Calculated properties

trigonal Bi2 P2 Ta1 Ti3 (P3m1, #156) | r²SCAN | reflectance at 589 nm 47.96 % | refractive index at 589 nm 3.148 | extinction coefficient at 589 nm 2.644 | refractive index at 193 nm 1.702 | extinction coefficient at 193 nm 2.380